| Formula | Symmetry | Method | N(E) within ~0.4 eV of E$_F$ [states/eV per atom] |
|---|---|---|---|
| orthorhombic Zr$_3$Ga$_5$ | No. 63 | DFT (r2SCAN) | 0.350 |
| cubic AgCu$_2$ | No. 227 | DFT (LDA) | 0.315 |